First-principles data

compound & system & theory & remark & filled Kohn-Sham level of H relative to the conduction band minimum (charge -1) [eV] \\
\hline
H interstitial in 1:1:1 (In:Ga:Sn) amorphous In-Ga-Sn oxide & per-site values, averaged & HISS & a learned potential made the glass; leaves out levels buried in the valence band, so may be too shallow & -2.69 \\
H_i in a-In-Sn-O (In:Sn = 5:1) & per-site values, averaged & HSE & a learned potential made the glass; probably too shallow; leaves out levels buried in the valence band, so may be too shallow & -1.46 \\